DFT results

formula, system, functional, remark, result
"hydroxylated wurtzite ZnO(0001), with 5.6 bridging OH per nm²", "C atom (in C8H24N4Ta; bonded to 3 H and N; one of 8 alike) of the adsorbed product of the step O-H* + Ta(NMe2)5 → O-Ta(NMe2)4* + HNMe2, coverage 0.92 per nm²", PBEsol ΔSCF on r²SCAN+rVV10 geometries, "its lab check passed, but had no case like this; the slab has an unscreened polarization field; the slab's own field lowers the top's lines by roughly 0.2 eV against the substrate's; the product may have lower forms", "C 1s binding energy (referenced to the vacuum level of the adsorbate-free surface, calibrated to one measured line) 288.32 eV"
"bare θ-TaN(0001), ending in Ta", "C atom (in C6MoO6; bonded to O and Mo; one of 2 alike) of reacted Mo(CO)6 (split into C5MoO5 (on Ta) and CO (on Ta)), coverage 1.12 per nm²", RPBE ΔSCF on r²SCAN+rVV10 geometries, "its lab check passed, but had no case like this; the surface is metastable, as it has a lower form; other products may be lower", "C 1s core-level binding energy (CLBE, Fermi-level reference, aligned to one measured peak) 285.47 eV"
"SiO2 (amorphous, dried, strained and exposed Si, free OH: 1.4/nm²)", "C atom (bonded to 3 H and O; C-O 1.44 Å; one of 2 alike) of intact adsorbed SiPh(OMe)3, coverage 0.69 per nm²", HSE06 ΔSCF on r²SCAN+rVV10 geometries, "its lab check passed, but had no case like this; one small patch, and a learned potential made the glass; the surface is metastable, as it has a lower form; at best metastable, as a reacted form is lower", "C 1s binding energy (referenced to the vacuum level of the adsorbate-free surface, calibrated to one measured line) 292.34 eV"
bare a-Al2O3 surface, "C atom (in C5H7O2; bonded to H and 2 C) of reacted acetylacetone (enol) (split into C5H7O2 (on Al) and H (on O)), coverage 0.90 per nm²", PBEsol ΔSCF on r²SCAN+rVV10 geometries, "one small patch, and a learned potential made the glass; other products may be lower", "C 1s binding energy (referenced to the vacuum level of the adsorbate-free surface, calibrated to one measured line) 290.56 eV"
clean (-111) face of HfO2 in the monoclinic phase, "C atom (in C3H5O2; bonded to 2 O and C) of reacted EtCOOH (split into C3H5O2 (on Hf) and H (on O)), coverage 0.76 per nm²", r²SCAN ΔSCF on r²SCAN+rVV10 geometries, "its lab check passed, but had no case like this; other products may be lower; less sure, as electrons probably drifted into a level that the hole pulls down", "C 1s binding energy (referenced to the vacuum level of the adsorbate-free surface, calibrated to one measured line) 293.83 eV"
clean Ir(111), "C atom (in C11H10Co2O5; bonded to O and Co, and to Ir of the surface; one of 2 alike) of the adsorbed product of the step CCTBA → CO* + C11H10Co2O5* (CCTBA dissociates at its Co-C bond), coverage 0.98 per nm²", PBEsol ΔSCF on r²SCAN+rVV10 geometries, "its lab check passed, but had no case like this; the product may have lower forms", "C 1s core-level binding energy (CLBE, Fermi-level reference, aligned to one measured peak) 285.71 eV"
bare NiAl(110), "C atom (in a molecule with no bond to the surface; bonded to 3 H and N; C-N 1.45 Å; one of 2 alike) of intact adsorbed Ta(NMe2)5, coverage 1.08 per nm²", r²SCAN ΔSCF on r²SCAN+rVV10 geometries, "its lab check passed, but had no case like this; the hole is probably overscreened in this small cell; a charge-transfer final state, so the main line may lie higher", "C 1s core-level binding energy (CLBE, Fermi-level reference, aligned to one measured peak) 286.55 eV"
bare Cu2O(111) surface, "C atom (bonded to 2 H, C and S) of intact adsorbed EtSH, coverage 0.81 per nm²", PBEsol ΔSCF on r²SCAN+rVV10 geometries, "its lab check passed, but had no case like this; another termination may be more stable; the surface is metastable, as it has a lower form; less sure, as electrons probably drifted into a level that the hole pulls down", "C 1s binding energy (referenced to the vacuum level of the adsorbate-free surface, calibrated to one measured line) 290.86 eV"
bare AlN(10-10) surface, "C atom (bonded to 3 H and N; one of 2 alike) of intact adsorbed SiH3(NMe2), coverage 1.08 per nm²", PBEsol ΔSCF on r²SCAN+rVV10 geometries, "its lab check passed, but had no case like this; at best metastable, as a reacted form is lower", "C 1s binding energy (referenced to the vacuum level of the adsorbate-free surface, calibrated to one measured line) 290.31 eV"
bare Cu(111), "C atom (bonded to N and 3 C; one of 2 alike) of intact adsorbed Mo(NtBu)2(NMe2)2, coverage 0.67 per nm²", r²SCAN ΔSCF on r²SCAN+rVV10 geometries, "its lab check passed, but had no case like this", "C 1s core-level binding energy (CLBE, Fermi-level reference, aligned to one measured peak) 286.24 eV"
amorphous Si3N4 with 4.3 F and 4.3 NH per nm², "C atom (bonded to H, N and C; one of 2 alike) of intact adsorbed pyridine, coverage 0.86 per nm²", PBEsol ΔSCF on r²SCAN+rVV10 geometries, "its lab check passed, but had no case like this; one small patch, and a learned potential made the glass; the surface is metastable, as it has a lower form; less sure, as electrons probably drifted into a level that the hole pulls down", "C 1s binding energy (referenced to the vacuum level of the adsorbate-free surface, calibrated to one measured line) 291.76 eV"
Pt(111) slab with a p(2×2) array of O adatoms in threefold fcc positions (¼ monolayer), "C atom (in C10H9Ru; bonded to H, 2 C and Ru; one of 9 alike) of the adsorbed product of the step RuCp2 → C10H9Ru* + H* (RuCp2 dissociates at a C-H bond of a ring), coverage 0.94 per nm²", r²SCAN ΔSCF on r²SCAN+rVV10 geometries, "its lab check passed, but had no case like this; the program warned about the relaxation's electronic state; the product may have lower forms", "C 1s core-level binding energy (CLBE, Fermi-level reference, aligned to one measured peak) 284.88 eV"
clean Rh(111), "C atom (bonded to O and 3 C) of intact adsorbed tBuOH, coverage 1.01 per nm²", RPBE ΔSCF on r²SCAN+rVV10 geometries, "its lab check passed, but had no case like this", "C 1s core-level binding energy (CLBE, Fermi-level reference, aligned to one measured peak) 286.64 eV"
"Si(100)-(2×1) with every dimer capped by one OH and one H, the OH groups aligned on one side of the row", "C atom (bonded to 3 H and Al) of intact adsorbed AlMeCl2, coverage 0.85 per nm²", HSE06 ΔSCF on r²SCAN+rVV10 geometries, "its lab check passed, but had no case like this; the surface is metastable, as it has a lower form", "C 1s binding energy (referenced to the vacuum level of the adsorbate-free surface, calibrated to one measured line) 288.27 eV"
"TiN(111), with a full layer of NH in the places of the next N", "C atom (in C4H10AlO; bonded to H, O and 2 C) of the adsorbed product of the step N-H* + AlMe2(OiPr) → N-AlMe(OiPr)* + CH4, coverage 1.08 per nm²", RPBE ΔSCF on r²SCAN+rVV10 geometries, "its lab check passed, but had no case like this; an idealized termination; the product may have lower forms; the hole is probably overscreened in this small cell", "C 1s core-level binding energy (CLBE, Fermi-level reference, aligned to one measured peak) 287.29 eV"
clean Ru(0001), "C atom (bonded to 3 H and N; one of 4 alike) of intact adsorbed W(NtBu)2(NMe2)2, coverage 0.63 per nm²", PBEsol ΔSCF on r²SCAN+rVV10 geometries, "its lab check passed, but had no case like this; partly dissociated, with a bond stretched by over 18%; at best metastable, as a reacted form is lower", "C 1s core-level binding energy (CLBE, Fermi-level reference, aligned to one measured peak) 285.19 eV"
"(111)-oriented CoSi2 with a bare surface ending in the atomic planes Si, Co, Si", "C atom (bonded to H and 2 C, and to Si and Co of the surface) of intact adsorbed NiCp2, coverage 0.91 per nm²", RPBE ΔSCF on r²SCAN+rVV10 geometries, "its lab check passed, but had no case like this; partly dissociated, with a bond stretched by over 18%", "C 1s core-level binding energy (CLBE, Fermi-level reference, aligned to one measured peak) 284.44 eV"
"W(110), with half a layer of O in threefold hollows (2×1)", "C atom (in C2H6N; bonded to 3 H and N; one of 2 alike) of the adsorbed product of the step Hf(NMe2)4 → Hf(NMe2)3* + NMe2*, coverage 0.88 per nm²", RPBE ΔSCF on r²SCAN+rVV10 geometries, "its lab check passed, but had no case like this; the product may have lower forms", "C 1s core-level binding energy (CLBE, Fermi-level reference, aligned to one measured peak) 285.26 eV"
bare TiSi2 (001) substrate (C54 phase), "C atom (bonded to 3 H and C; one of 4 alike) of intact adsorbed Si(OEt)4, coverage 0.64 per nm²", RPBE ΔSCF on r²SCAN+rVV10 geometries, "its lab check passed, but had no case like this; the thin slab distorts; the surface is metastable, as it has a lower form", "C 1s core-level binding energy (CLBE, Fermi-level reference, aligned to one measured peak) 285.19 eV"
clean diamond(100)-(2×1) surface with symmetric dimers, "surface C atom (bonded to H and 3 C; 0.1 Å above the adsorbate-free surface's top heavy atom) beside reacted Hf(NMe2)4 (split into C8H23HfN4 (on C) and H (on C)), coverage 0.99 per nm²", PBEsol ΔSCF on r²SCAN+rVV10 geometries, "its lab check passed, but had no case like this; other products may be lower", "C 1s binding energy (referenced to the vacuum level of the adsorbate-free surface, calibrated to one measured line) 290.32 eV; C 1s chemical shift referenced to the substrate's own C 1s line -0.74 eV"
H-terminated Si0.5Ge0.5(100)-(2×1) (one H per dimer atom), "C atom (in C6H18N3Ti; bonded to 3 H and N; one of 6 alike) of the adsorbed product of the step Si-H* + Ti(NMe2)4 → Si-Ti(NMe2)3* + HNMe2, coverage 0.82 per nm²", r²SCAN ΔSCF on r²SCAN+rVV10 geometries, "its lab check passed, but had no case like this; one random arrangement of the alloy; the product may have lower forms", "C 1s binding energy (referenced to the vacuum level of the adsorbate-free surface, calibrated to one measured line) 290.28 eV"
amorphous SiO2 between Mo(110) electrodes with 1.8 more O per nm², added C atom (bonded to 1 Si at 1.84 Å and 3 Mo at 2.09 to 2.20 Å; 1.4 Å outside the electrode's outer plane) at C on O's site (1.4 Å outside the electrode's outer plane) in a stack, PBEsol ΔSCF on r²SCAN geometries, "atoms' shifts narrowly missed their lab check; one small model of the interface; the stack has a lower, rebuilt form; the oxide's binding energies are probably too high", "C 1s XPS peak position in binding energy (E_F = 0, calibrated to one measured peak) 282.68 eV"
clean Al(111), "C atom (in C4H10AlO; bonded to 3 H and C; one of 2 alike) of the adsorbed product of the step AlMe2(OiPr) → AlMe(OiPr)* + Me*, coverage 0.91 per nm²", RPBE ΔSCF on r²SCAN+rVV10 geometries, "its lab check passed, but had no case like this; the product may have lower forms; the hole is probably overscreened in this small cell", "C 1s core-level binding energy (CLBE, Fermi-level reference, aligned to one measured peak) 285.49 eV"
OH-terminated anatase TiO2(001) (4.7 terminal OH nm⁻²), "C atom (bonded to 2 H and 2 C) of intact adsorbed EtCOOH, coverage 0.78 per nm²", PBEsol ΔSCF on r²SCAN+rVV10 geometries, the real surface's full reconstruction is left out, "C 1s binding energy (referenced to the vacuum level of the adsorbate-free surface, calibrated to one measured line) 290.86 eV"
bare 4H-SiC(11-20), "C atom (in CH3; bonded to 3 H, and to Si of the surface) of reacted GaMe3 (split into C2H6Ga (on C) and CH3 (on Si)), coverage 0.93 per nm²", HSE06 ΔSCF on r²SCAN+rVV10 geometries, "its lab check passed, but had no case like this; other products may be lower", "C 1s binding energy (referenced to the vacuum level of the adsorbate-free surface, calibrated to one measured line) 288.71 eV; C 1s chemical shift referenced to the substrate's own C 1s line 0.81 eV"
(111)-oriented bixbyite In2O3 with a bare surface, "C atom (bonded to 2 H, O and C) of intact adsorbed EtOH, coverage 0.56 per nm²", PBEsol ΔSCF on r²SCAN+rVV10 geometries, -, "C 1s binding energy (referenced to the vacuum level of the adsorbate-free surface, calibrated to one measured line) 292.02 eV"
"Mo(110), with half a layer of O in threefold hollows (2×1)", "C atom (in C4H10O3P; bonded to 3 H and C) of reacted BuPO3H2 (split into C4H10O3P (on Mo) and H (on O)), coverage 0.55 per nm²", PBEsol ΔSCF on r²SCAN+rVV10 geometries, "its lab check passed, but had no case like this; other products may be lower; the hole is probably overscreened in this small cell", "C 1s core-level binding energy (CLBE, Fermi-level reference, aligned to one measured peak) 285.05 eV"
clean Pd(111), "C atom (in CH3; bonded to 3 H, and to Pd of the surface; one of 2 alike) of reacted InMe3 (split into CH3In (on Pd) and 2 × CH3 (on Pd)), coverage 0.95 per nm²", r²SCAN ΔSCF on r²SCAN+rVV10 geometries, "its lab check passed, but had no case like this; other products may be lower", "C 1s core-level binding energy (CLBE, Fermi-level reference, aligned to one measured peak) 282.89 eV"
"NiSi(010) (clean surface, Pnma indexing, b = shortest axis)", "C atom (bonded to 3 C) of intact adsorbed Ru(EtCp)2, coverage 0.44 per nm²", PBEsol ΔSCF on r²SCAN+rVV10 geometries, "its lab check passed, but had no case like this; the thin slab distorts; the surface is metastable, as it has a lower form; partly dissociated, with a bond stretched by over 18%", "C 1s core-level binding energy (CLBE, Fermi-level reference, aligned to one measured peak) 284.15 eV"
"hydroxylated monoclinic ZrO2(-111), with 4.5 bridging OH per nm²", "C atom (bonded to 2 F and 2 C; one of 4 alike) of intact adsorbed octafluorocyclobutane, coverage 0.75 per nm²", r²SCAN ΔSCF on r²SCAN+rVV10 geometries, "its lab check passed, but had no case like this", "C 1s binding energy (referenced to the vacuum level of the adsorbate-free surface, calibrated to one measured line) 296.52 eV"
amorphous Ta2O5 surface at a coverage of 4.7 OH per nm², "C atom (in C3H7AlO; bonded to 3 H and C; 0.7 Å above the adsorbate-free surface's top heavy atom) of the adsorbed product of the step O-H* + O-AlMe(OiPr)* → (O)2Al(OiPr)* + CH4 (earlier: AlMe2(OiPr) monomer binds at O-H and loses Me as CH4), coverage 0.79 per nm²", HSE06 ΔSCF on r²SCAN+rVV10 geometries, "its lab check passed, but had no case like this; one small patch, and a learned potential made the glass; the surface is metastable, as it has a lower form; the product may have lower forms", "C 1s binding energy (referenced to the vacuum level of the adsorbate-free surface, calibrated to one measured line) 289.30 eV"